DFT results

Mg₃HgSe₄ (P4̄3m), S-on-Se substitution (S(Se)), 1 of 16 replaced
functional: r²SCAN+rVV10
remark: doubtful: it includes the strain energy of another functional's geometry
substitution energy: -0.37 eV

Cd₂SnSe₃S (Cm)
functional: HSE06
computed bandgap: 2.15 eV

NbW₂ReSe₈ (Imm2)
functional: LDA
computed largest eigenvalue gap in the neighborhood of the Fermi level: 0.724 eV
computed E_LUMO − E_HOMO: 0.724 eV

C11b Zr₂Cu, (110) surface, 6.8-Å-thick slab
functional: r2SCAN
specific surface energy: 1.84 J/m2

RaWF₆ (R3̄m), (112̄0) surface, 7.6-Å-thick slab
functional: PET-MAD-S 1.6 (machine-learned potential)
specific surface energy: 0.34 J/m2

MoSTe (Imm2), atomically thin sheet, 1L nanosheet
functional: HSE06
computed min. direct gap: 1.663 eV

LaYAuZn (P4mm), (110) surface, 7.7 Å film
functional: r2SCAN
specific surface energy: 0.97 J/m2

PdHg (P2₁3), (001) surface, 13.0-Å-thick slab
functional: r2SCAN
E_vac − EF: 4.47 eV

TiSn₂S₂Se₄ (P3̄m1), Sc-on-Ti substitution (Sc(Ti)), 1 of 4 replaced
functional: HSE06+D3(BJ)
remark: doubtful: it includes the strain energy of another functional's geometry
substitution energy: -0.71 eV

stannite Cu₂HgGeTe₄ (I4̄2m), (100) surface, 9.2-Å-thick slab
functional: HSE06
IP: 5.14 eV

orthorhombic Cu₂GeSe₃, Si-on-Cu substitution (Si(Cu)), 1 of 10 replaced
functional: r2SCAN
unit-cell parameter a: 4.213 Å
b-axis length: 11.68 Å
c-axis lattice parameter: 5.360 Å
average distance from the dopant site to its 4 nearest neighbors: 2.342 Å
volumetric strain based on volume per atom: 1.883 %

AuZn₂Ga (P4/mmm)
functional: r2SCAN
unit-cell parameter a: 3.508 Å
c-axis lattice parameter: 5.180 Å
theoretical density: 10.36 g/cc
nearest-neighbor distance averaged over all atoms: 2.587 Å
closest atom–atom distance: 2.584 Å

ScRh4Ga3 (Pmmm)
functional: HSE06
density of electronic states g(E) within roughly 0.4 eV on either side of the Fermi level: 0.233 states/eV per atom

Mg₂STe (I4̄2d), (110) surface, 6.4-Å-thick slab
functional: PBEsol
electron affinity χ: 3.23 eV

NiCu₄Al₂ (R3m)
functional: r2SCAN
unit-cell parameter a: 2.645 Å
c-axis lattice parameter: 42.45 Å

VCo₃Ga₂ (P4/mmm), (110) surface, 5.7-Å-thick slab
functional: AM05
magnetization M: 0.17 μB per atom